Simulation summary

low-density amorphous structure of InGaZnO4 at 5.53 grams per cubic centimetre, O atom (neighbours Zn at 1.96 Å (which has 4 O), In at 2.08 Å (4 O), In at 2.13 Å (5 O), In at 2.46 Å (5 O); 2.51 Å from the defect) at an O vacancy (charge +2; the missing O was bonded to 1 In, 1 Ga and 1 Zn; nearest metals Ga at 2.0 Å, Zn at 2.1 Å, In at 2.3 Å, Ga at 2.6 Å and Ga at 3.3 Å) / r2SCAN with half a core hole (remark: such values missed their lab check; a learned potential made the glass; includes a lasting rearrangement of the glass) / O K-edge XAS onset shift vs. the same atom in the defect-free structure -0.46 eV / shift of the intensity-weighted mean energy of the O K-edge absorption vs. the same atom with the defect absent -0.36 eV
Y-doped rocksalt AlN with 50% of the cation sites substituted, fully relaxed Al24Y24N48 supercell, one special quasi-random structure / DFT-LDA (remark: the same calculation in r2SCAN+rVV10 missed its lab check) / relative energy (wurtzite phase = 0) 143.9 meV per formula unit
Cu2O(100) at a bridging OH coverage of 5.6 nm⁻² (a proxy for the native oxide on Cu) versus amorphous SiO2 at a surface OH coverage of 4.1 nm⁻², initial uptake of pentakis(dimethylamido)tantalum with no inhibitor, precursor supplied at 10 Pa / transition-state theory on r2SCAN+rVV10 (no better than guessing on published processes) (remark: this method missed its lab check on sticking probabilities; first steps on ideal surfaces, not a film's selectivity; one patch of a glass that a learned potential made; the slab has a lower form; this approach missed its lab check on selectivity) / log10 of the uptake rate on oxidised Cu over that on SiO2 at 150 °C 0.0 / log10 of the uptake rate on oxidised Cu over that on SiO2 at 250 °C 0.0 / log10 of the uptake rate on oxidised Cu over that on SiO2 at 350 °C -0.3
CH3C(CH)C(CH3)CHO* + O* -> CH3C(C)C(CH3)CHO* + OH* on Ru (10-15) / harmonic transition-state theory on optB88-vdW//rev-vdW-DF2 (remark: the same calculation in rev-vdW-DF2 missed its lab check on barriers) / log10 of the site-normalized forward rate constant in s⁻¹ at unit coverages, 200 °C 1.7 / log10 of the site-normalized forward rate constant in s⁻¹ at unit coverages, 300 °C 3.7 / log10 of the site-normalized forward rate constant in s⁻¹ at unit coverages, 400 °C 5.2 / log10 kb (s⁻¹ per site, unit coverages) at 300 °C 0.8
methylated amorphous SiO2 (a model of SiOCH), with 2.8 Si-CH3 and 1.4 OH per nm², carrying the product of O-H* + Ru(dmbd)(CO)3 → O-Ru(CO)3(dmbd·H)*, reaction Ru(CO)3(dmbd·H)* + H2 → RuH(CO)3* + dmbd·H2, 1.45 nm² periodic slab model / optB88-vdW//r2SCAN+rVV10 (remark: not checked against measurements; a higher saddle may lie on the way; one patch of a glass that a learned potential made; the slab may have a lower form) / activation energy from the adsorbed state 1.09 eV / saddle-point energy relative to the isolated reactants 0.98 eV
gas-phase dissociative ionization e⁻ + TiCl2(OtBu) → TiCl(OtBu) + Cl⁺ + 2 e⁻ / B2GP-PLYP-D3(BJ)//ωB97X-D3(BJ) (remark: not checked against measurements) / 0 K thermochemical limit for the reaction 17.66 eV
an isolated pair of neutral Sc and Ag atoms, lowest electronic state found, head-on collision, by centre-of-mass energy / scalar-relativistic PBE0 (remark: not checked against measurements) / apsis of the collision at 1000 eV 0.596 Å / apsis of the collision at 3000 eV 0.4078 Å
wurtzite AlN (#186), nearest-neighbor V_N–H_i pair, charge +1, spin 1/2, about C1 symmetry, nucleus: Al with 3 N at 1.85 to 1.89 Å, 3.17 Å from the atom with the most spin / DD-PBE0 on HSE06 geometries (remark: this charge is never the stable one; the isotropic part lacks core polarization) / ²⁷Al isotropic hyperfine coupling constant 216 MHz / ²⁷Al anisotropic hyperfine constant b (A∥ = a + 2b) 20.7 MHz
cubic Cu (#225), suspended (111)-oriented film, 0.62 nm in thickness,, 3-atomic-layer slab, ordered Cl adsorption on the top side at a coverage of 9 × 10¹⁴ atoms/cm², conduction along [1-21] at 300 K / RPBE on rescaled r2SCAN geometries (remark: not checked against measurements; the adsorbed atoms are so close that they probably repel and overlap) / ballistic conductance per unit width at E − EF = -0.2 eV 8.87 G₀/nm / ballistic conductance per unit width at E − EF = -0.1 eV 8.65 G₀/nm / ballistic conductance per unit width at E − EF = +0.1 eV 9.24 G₀/nm / ballistic conductance per unit width at E − EF = +0.2 eV 9.48 G₀/nm
tetragonal O4SiZr (#141), point defect N_O, ground-state structure at each charge state q / HSE (remark: the supercell may bias an open shell's anisotropy; not checked against measurements) / defect level E(0/-1) − Ev, hydrostatic strain with ΔV/V₀ = -1.5% 2.502 eV / defect level E(0/-1) − Ev, hydrostatic strain with ΔV/V₀ = +1.5% 2.470 eV / Fermi level above EV at which the stable charge state changes between 0 and -1, with -2% biaxial strain in the (001) plane 2.486 eV / Fermi level above EV at which the stable charge state changes between 0 and -1, with +2% biaxial strain in the (001) plane 2.460 eV / (0/-1) charge transition level above the VBM at -1% strain under uniaxial stress along [100], most favorable defect orientation 2.511 eV / (0/-1) charge transition level above the VBM at +1% strain under uniaxial stress along [100], most favorable defect orientation 2.506 eV
Si(111), with one H on each top Si atom, etch step (*Si)SiH(OH)2 + HF(g) → *SiH + SiHF(OH)2(g) (HF breaking the last Si-Si back bond), 1.15 nm² cell / transition-state theory on rev-vdW-DF2//r2SCAN+rVV10 (remark: r2SCAN+rVV10 missed its lab check on barriers) / log10 of the reaction rate per free site in s⁻¹ from the gas phase at 1 Torr and 25 °C -13.8 / log10 of the reaction rate per free site in s⁻¹ from the gas phase at 1 Torr and 250 °C -6.9 / log10 of the reaction rate per free site in s⁻¹ from the gas phase at 1 Torr and 600 °C -3.2 / log₁₀ of the surface reaction rate constant k (s⁻¹) from the adsorbed state at 25 °C -10.2 / log₁₀ of the surface reaction rate constant k (s⁻¹) from the adsorbed state at 250 °C -0.6 / log₁₀ of the surface reaction rate constant k (s⁻¹) from the adsorbed state at 600 °C 4.6
w-AlN:In with In at 16.7% of cation sites, (0001) layer biaxially strained by +2%, one Al40In8N48 quasirandom cell, no configurational averaging / r2SCAN+rVV10 / mean Z* of Al normal to the c axis 2.57 e / average Born effective charge of Al along the c axis 2.71 e / mean Z* of In normal to the c axis 2.66 e / average Born effective charge of In along the c axis 2.95 e / mean Z* of N normal to the c axis -2.58 e / average Born effective charge of N along the c axis -2.75 e
CCHCH2CHCCH2CH2CO* + O* -> CCHCH2CHCCHCH2CO* + OH* on Ir (111) / optB88-vdW//rev-vdW-DF2 (remark: not checked against measurements) / energy of reaction with all species adsorbed separately 0.26 eV
polar Pca2₁ phase of Hf0.5Zr0.5O2 with 6.25 cat.% Si, film constrained in plane to the (111) net of the polar phase, biaxially strained by 0%, own lowest-energy orientation, alloy modeled by one Hf15Zr15Si2O64 SQS / HSE06 on r2SCAN+rVV10 geometries (remark: not checked against measurements) / calculated band-gap energy (counting any defect levels) 5.62 eV
gaseous RhCp(CO)(py)⁻, doublet, anion of: carbonyl(cyclopentadienyl)(pyridine)rhodium / ωB97X-D3(BJ) / ZPVE 4.866 eV
solid Ni(S2CNEt2)2, molecular crystal, space group P21/c, 2 formula units per primitive cell / r2SCAN+rVV10//rev-vdW-DF2 (remark: the same calculation in rev-vdW-DF2 missed its lab check on differences between like compounds; melting and decomposition are ignored) / log10 vapour pressure (Pa) at 25 °C -10.7 / log10 vapour pressure (Pa) at 225 °C 0.7 / log10 vapour pressure (Pa) at 275 °C 2.3 / log10 vapour pressure (Pa) at 325 °C 3.5 / temperature for a sublimation pressure of 1 Torr 543 K